DFT results

When a (001) slab of Al2Zn2Ca (No. 139) (terminated by half a plane of Ca, with Zn beneath) is calculated with r²SCAN, the work function is 2.81 eV. We ran r²SCAN on the (111) surface of CsCl-type MgPd (Pm-3m) (ending in Mg over Pd) and found that its work function is 3.39 eV. When the (100) surface of Sc5NiZn4 (P4/mmm) (ending in NiZn4 over 5 Sc) is calculated with r²SCAN, the work function is 4.27 eV. When a (102) slab of CuEuOSe (No. 129) (CuO-terminated, with Se beneath) is calculated with r²SCAN, the work function is 4.56 eV.